Simulation summary

Task: estimate the DFT (PBEsol) result for C1 Nb2 Si1 (Pmn2_1, no. 31).
Answer: Debye temperature derived from elastic moduli 525.9 K